Simulation summary

KScTe2 in R-3m, rhombohedral; AM05; volume: 31.9 Å³/atom